Simulation summary

Al2PAs in P-4m2, +5.4% shear strain between [100] and [001] by MS2 → calculated energy band gap 1.35 eV
Sc2InAlN4 in Pmmm, at 15 GPa by DFT (LDA) → V/N 10.0 Å^3/atom
W2NbCrN4 in P3m1, -1% biaxial strain in the (0001) plane by DFT-r2SCAN (remark: doubtful) → E_strain 4.668 meV/atom
Hf2SnSiO8 in I-4m2, -2% biaxial strain in the (100) plane by DFT-PBE → calculated lowest direct band-gap energy E_dir 3.598 eV